DFT results

Task: estimate the LAK on r2SCAN geometries result for an O atom (bonded to 1 In and 2 Ga; 2.89 Å from the defect) at an O vacancy holding one H (charge +1; as H on metal; the missing O was bonded to 3 In and 1 Ga; nearest metals Ga at 1.8 Å, In at 2.3 Å, In at 2.4 Å, Ga at 3.2 Å and In at 3.3 Å) in a-In-Ga-O (cation ratio In:Ga = 1:1) (remark: such values missed their lab check; a learned potential made the glass).
Answer: oxygen-17 quadrupolar coupling C_Q 3.32 MHz

Q: What does r2SCAN+rVV10//rev-vdW-DF2 give for Si2Cl6* → 2 SiCl3* on Si-terminated NiSi2(111) (remark: the same calculation in rev-vdW-DF2 missed its lab check; a lower path, on which other bonds change too, may exist; only an estimate, as no saddle converged)?
A: The activation energy from the adsorbed reactant is 1.26 eV and the ETS − E(gas-phase reactant) is 0.75 eV.

Q: What does r2SCAN give for a pair made of a sulfur substitutional on oxygen and a sulfur substitutional on oxygen in α-quartz O2Si (charge state 0) (remark: such values missed their lab check; the frozen core may make Si's shifts 10 to 20% too large)?
A: The Si 2p initial-state CLS (binding-energy scale, perfect-crystal reference) of one atom at a distance of 2.1 Å from the defect centre is 0.06 eV, the Si 2p initial-state CLS (binding-energy scale, perfect-crystal reference) of one atom at a distance of 2.3 Å from the defect centre is 0.00 eV, the Si 2p initial-state CLS (binding-energy scale, perfect-crystal reference) of one atom at a distance of 2.6 Å from the defect centre is 0.08 eV and the Si 2p initial-state CLS (binding-energy scale, perfect-crystal reference) of one atom at a distance of 3.7 Å from the defect centre is 0.01 eV.

Q: What does r2SCAN+rVV10 give for SiMe3Cl adsorbed on bare θ-TaN(0001), ending in Ta (coverage 1.12 per nm², intact) (remark: this method missed its lab check; the surface is metastable, as it has a lower form; at best metastable, as a reacted form is lower in r2SCAN+rVV10)?
A: The adsorption energy (negative if bound) is -0.99 eV.

Q: What does r2SCAN ΔSCF on HSE06 geometries give for an O atom (bonded to 3 Si at 1.77 to 1.80 Å; 0.2 Å from the defect's centre; 3.6 Å into the amorphous Si4O5N2 from the interface) at an N vacancy (charge +1; 3.7 Å into the amorphous Si4O5N2 from the interface) in a stack of Si4O5N2/Si(001) (remark: atoms' shifts narrowly missed their lab check; one small model of the interface; atoms move off their sites)?
A: The core-level shift (CLS) of O 1s from its mean binding energy inside the pristine (defect-free) amorphous Si4O5N2 is 2.77 eV.

Task: estimate the r2SCAN result for a Ga atom (bonded to 5 O; 3.85 Å from the defect) at interstitial H (charge +1; as a hydroxyl; nearest metals Zn at 2.4 Å, Zn at 2.5 Å, Zn at 2.5 Å, Zn at 2.6 Å and Ga at 2.8 Å) in amorphous In-Ga-Zn oxide (In:Ga:Zn = 1:3:6) (remark: not checked against measurements; a learned potential made the glass; without the cell's charged background, about 0.2 eV higher per unit of positive charge; with the core hole its sign may differ).
Answer: initial-state Ga 1s core-level shift (CLS) from the mean Ga binding energy in the defect-free film -0.02 eV and initial-state gallium 1s core-electron binding energy minus that of the same atom without the defect 0.01 eV

Task: estimate the ωB97M-V/SMD//B3LYP-D4 result for H3PO4-facilitated water attack on cluster-modeled SiCN (Si(OH)3-N(CH3)2) with Si-N bond rupture in an aqueous medium (associative attack at 1 molar etchant, with 3 more water molecules included explicitly) (remark: this method missed its lab check; ωB97M-V's Si-N barriers are far below those from measured etch rates).
Answer: maximum Gibbs energy rise from the reactants or any on- or off-path minimum to a later transition state at 25 °C 32.6 kJ/mol and log10 of the reaction rate per bond in 1/s from the Eyring equation at 25 °C with 1 M etchant 7.1

Q: What does r2SCAN give for interstitial oxygen in amorphous indium gallium zinc oxide (In:Ga:Zn = 5:1:3) (settles as a peroxide anion when the defect charge is 0, O coordination 1.87 Å (Ga) and 2.20 Å (In), partner O coordination 1.98 and 2.07 Å (both Zn)) (remark: a learned potential made the glass; not checked against measurements, and a related check on crystals missed; the RPA puts such levels lower in energy; one site in one model)?
A: The E_CBM - E(0/2-) is 0.42 eV.

Q: What does B3LYP-D4/C-PCM with no outer waters give for the dication [Ce(C5H7O2)(H2O)7]²⁺ in water (tricapped trigonal prismatic, doublet, ligand bound by 2 carbonyl O; ligand, in any protonation state: acetylacetonate)?
A: The highest harmonic frequency is 3842 cm-1.

Q: What does r2SCAN+rVV10 give for the reaction Sc* + 3 F* + 2 CH4(g) → Sc vacancy + ScF(CH3)2(g) + 2 HF(g) at a top Sc atom (originally bonded to 5 F) on fivefold-coordinated site on ScF3(100) (1.62 nm² supercell) (remark: this method missed its lab check on which materials etch; the vacancy's form may be peculiar to r2SCAN+rVV10)?
A: The overall reaction energy per atom removed is 10.79 eV.

Q: What does r2SCAN+rVV10 give for the reaction H* + H* → H2(g) (recombinative desorption) at two neighbouring top atoms (N-H and N-H) on H-precovered GaN(000-1) (θ_H = 0.75 ML, cell area 1.05 nm²) (remark: an unconfirmed saddle)?
A: The d(H–H) at the TS (bond formed) is 0.87 angstrom, the transition-state interatomic distance of the N–H bond broken in the reaction, smaller of two values is 1.70 angstrom, the transition-state interatomic distance of the N–H bond broken in the reaction, larger of two values is 1.72 angstrom and the lower bound on the imaginary frequency of the transition state is 1519 cm-1.

Task: estimate the LAK on r2SCAN geometries result for an O atom (neighbours Zn at 1.91 Å (which has 3 O), Zn at 1.94 Å (3 O), Zn at 1.95 Å (5 O), Zn at 1.95 Å (4 O); 2.49 Å from the defect) at an O vacancy holding one H (charge -1; as H on metal; the missing O was bonded to 4 Zn; nearest metals Zn at 1.4 Å, Zn at 1.6 Å, Zn at 1.8 Å, Zn at 2.2 Å and Zn at 3.6 Å) in a-Ga-Zn-O (cation ratio Ga:Zn = 1:5) (remark: such values missed their lab check; a learned potential made the glass; metals trap two of the electrons, and in HSE06 such forms are almost never as stable as charge +1; the sign means little, as η is near 1).
Answer: oxygen-17 quadrupolar coupling C_Q -1.11 MHz and quadrupolar asymmetry parameter ηQ 0.94

Q: What does r2SCAN+rVV10 give for a surface Mo atom (bonded to 2 O and 10 Mo, and to F of the adsorbate; 1.2 Å below the adsorbate-free surface's top heavy atom; one of 2 alike) beside reacted MoF6 (split into F4Mo (on Mo and O) and 2 × F (on Mo)) on Mo(110) slab with a p(2×1) array of O adatoms in threefold-coordinated hollows (½ monolayer) (0.89 nm⁻² coverage) (remark: other products may be lower)?
A: The minimum Mo–O bond length is 2.06 angstrom, the largest bond length d(Mo–O) is 2.15 angstrom, the min. Mo-Mo bond distance is 2.69 angstrom, the upper end of the Mo–Mo bond-length range is 3.24 angstrom and the distance from surface Mo to the bonded F atom of the adsorbate is 2.29 angstrom.

Task: estimate the r2SCAN+rVV10//rev-vdW-DF2 result for SiCH3* dissociation to CH3* + Si* at the (111) surface of iridium (remark: not checked against measurements).
Answer: reaction energy at infinite separation of the adsorbed species 0.84 eV

Q: What does RPBE give for Re on Ti's site next to a vacancy of Ti in rock-salt TiN [Fm-3m] (in the lowest form on its migration path) (remark: a rival form or path lies close; not checked against measurements)?
A: The lowest principal value of the force dipole tensor (positive when it dilates the crystal) is -4.6 eV, the second-largest principal component of the elastic dipole tensor (positive if the defect expands the lattice) is -4.6 eV and the maximum eigenvalue of the elastic dipole tensor Pij (positive = expansive) is -3.1 eV.

Q: What does r2SCAN+rVV10 give for trichloro(cyclopentadienyl)hafnium adsorbed on a full inhibitor layer of aniline (bound by aniline → C6H6N* + ½ H2; 1.9 per nm²), less one molecule per cell, on bare Ru(0001) surface (surface cell area 1.57 nm²)?
A: The shortest distance from the molecule's Cl to the surface's Ru is 2.47 angstrom, the shortest distance from the molecule's Hf to the surface's Ru is 2.67 angstrom, the vertical position of the precursor's Hf atom relative to the topmost non-hydrogen atom of the unperturbed layer, positive above is 0.2 angstrom and the net molecular charge in the adsorbed state (Bader partitioning) is -0.35 e.

Task: estimate the ωB97M-V/C-PCM//B3LYP-D4 result for the transformation of Si(OH)3(OHf(OH)3) into Si(OH)4 and HfCl(OH)3 by reaction with HCl under aqueous conditions (1 mol dm⁻³ in pure water, undissociated forms, no explicit solvent) (remark: checked against only a few measurements).
Answer: Gibbs free energy change for the reaction at 25 °C -25.7 kJ/mol

Q: What does r2SCAN give for a Zn atom (bonded to 4 O; 3.22 Å from the defect) at an O vacancy holding one H (charge +1; as H on metal; the missing O was bonded to 3 In and 1 Ga; nearest metals In at 2.0 Å, In at 2.2 Å, In at 2.3 Å, Ga at 2.8 Å and Zn at 3.2 Å) in amorphous oxide with a metal composition of In:Ga:Zn = 3:1:2 (remark: not checked against measurements; a learned potential made the glass; without the cell's charged background, about 0.2 eV higher per unit of positive charge; with the core hole its sign may differ)?
A: The initial-state Zn 1s core-level shift (CLS) from the mean Zn binding energy in the defect-free film is -0.09 eV and the initial-state zinc 1s core-electron binding energy minus that of the same atom without the defect is -0.01 eV.

Q: What does HISS give for a scandium substitutional on indium in bixbyite In2O3 [Ia-3] (on In bonded to 6 O at 2.19 Å on average, magnetization 1 μB per cell at charge +1 and 0 μB per cell at charge 0) (remark: the host itself traps this carrier about as well; this method missed its lab check)?
A: The E(1+/0) - E_VBM is 0.62 eV and the donor ionization energy (1+/0) is 2.92 eV.

Task: estimate the binary-encounter-Bethe (BEB) theory on Hartree-Fock orbitals with an ωB97M-V threshold result for gaseous Mn(CO) (name: carbonylmanganese) (remark: not checked against measurements; Hartree-Fock's electronic state may differ from DFT's).
Answer: total electron ionization cross section at 8 eV 0.228 Å², total electron ionization cross section at 10 eV 1.22 Å², total electron ionization cross section at 12 eV 2.04 Å², total electron ionization cross section at 15 eV 2.90 Å², total electron ionization cross section at 20 eV 4.10 Å² and total electron ionization cross section at 30 eV 5.72 Å²

Q: What does PBEsol on HSE06 geometries give for interstitial rhenium in diamond cubic Si [Fd-3m] (charge 0, spin 1/2, about D2 symmetry, nucleus: Si with 4 Si at 2.35 to 2.36 Å, 4.5 Å from the atom with the most spin, mean of 4 alike, the lower in isotropic coupling's size of 2 such) (remark: not a gapped ground state in this method; sensitive to the k-mesh)?
A: The atomic spin population (Voronoi partitioning) is 0.007 electrons.

Q: What does PBEsol on r2SCAN+rVV10 geometries give for a short-circuited metal-ferroelectric-metal capacitor of P4mm PbTiO3(001) with SrO-terminated SrRuO3(001) as the metal (tFE = 17 cation layers, TiO2-terminated, film strain εxx = εyy = -3%, cubic perovskite SrRuO3 strained to the FE lattice, sharp interfaces, single domain) (remark: not checked against measurements; sensitive to spin; carriers spilled into the film in r2SCAN+rVV10, so barriers and fields reflect a pinned band edge, not the interface)?
A: The through-thickness electric field in the film (positive along P, negative against it) is -6.8 MV/cm.

Task: estimate the B2GP-PLYP-D3(BJ)//ωB97X-D3(BJ) result for the gas-phase dissociative electron attachment e⁻ + ZrCl4(NHMe2) → ZrCl4⁻ + HNMe2 (remark: not checked against measurements).
Answer: thermochemical threshold at 0 K -0.36 eV

Q: What does CCSD(T)//ωB97X-D3(BJ) give for the appearance of Cl⁺ from gaseous MoSCl under electron impact (co-products: MoS + 2 e⁻) (remark: not checked against measurements; some of this molecule's thresholds have a large triples correction)?
A: The thermochemical threshold at 0 K is 17.39 eV.